Calculations on Tl on Si's site in diamond cubic Si in Fd-3m (charge 0, spin 1/2, about C3v symmetry, nucleus: Si with 4 Si at 2.35 to 2.36 Å, 5.82 Å from the atom with the most spin, mean of 3 alike) with HSE06 (remark: probably depends on the cell's size) yield a spin-up minus spin-down electron count in the atom's Voronoi cell of 0.012 electrons, a spin-up minus spin-down p occupation in the atom's PAW sphere of 0.005 electrons and a d-projected spin magnetization within the atom's PAW sphere of 0.001 electrons.
With r2SCAN on HSE06 geometries, we obtain for a vacancy of C next to a vacancy of Si in 4H-SiC in P63mc (4H polytype, charge +1, spin 3/2, on the hexagonal site of C and the hexagonal site of Si, about C3v symmetry, nucleus: Si with 4 C at 1.84 to 1.90 Å, 1.84 Å from the atom with the most spin, mean of 6 alike) (remark: a state with opposed spins is lower; not HSE06's ground state) a spin-up minus spin-down electron count in the atom's Voronoi cell of 0.008 electrons.
Calculations on the (B_Si–C_Si) defect complex in alpha-quartz SiO2 (charge 0, spin 1/2, about C1 symmetry, nucleus: C with 3 O at 1.20 to 1.34 Å, part of the defect, 2.6 Å from the atom with the most spin) with r2SCAN on HSE06 geometries yield a spin-up minus spin-down electron count in the atom's Voronoi cell of 0.000 electrons.
Calculations on the (H_i–H_i) defect complex in baddeleyite-type HfO2 (charge +1, spin 1/2, about C1 symmetry, nucleus: Hf with 7 O at 2.03 to 2.28 Å, 3.55 Å from the atom with the most spin) with HSE06 (remark: this charge is never the stable one) yield a spin-up minus spin-down electron count in the atom's Voronoi cell of 0.012 electrons and a d-projected spin magnetization within the atom's PAW sphere of 0.012 electrons.
Calculations on Cr_Si in β-Si3N4 in #176 (charge -1, spin 3/2, about Cs symmetry, nucleus: Si with 4 N at 1.68 to 1.74 Å, 3.1 Å from the atom with the most spin) with PBEsol on HSE06 geometries yield a spin-up minus spin-down electron count in the atom's Voronoi cell of 0.016 electrons.
Calculations on Fe_i in zinc-blende Si0.5Ge0.5 (an ordered alloy, charge +1, spin 3/2, about C3v symmetry, nucleus: Ge with 4 Si at 2.38 to 2.40 Å, 4.89 Å from the atom with the most spin) with HSE06 yield a spin-up minus spin-down electron count in the atom's Voronoi cell of 0.019 electrons, a N_s↑ − N_s↓ in the atom's PAW sphere of 0.002 electrons and a spin-up minus spin-down p occupation in the atom's PAW sphere of 0.013 electrons.
Calculations on F on As's site in zinc-blende GaAs in F-43m (charge +1, spin 1/2, about Cs symmetry, nucleus: As with 4 Ga at 2.45 Å, 6.19 Å from the atom with the most spin, mean of 2 alike) with r2SCAN on HSE06 geometries (remark: this charge is never the stable one) yield a spin-up minus spin-down electron count in the atom's Voronoi cell of 0.018 electrons.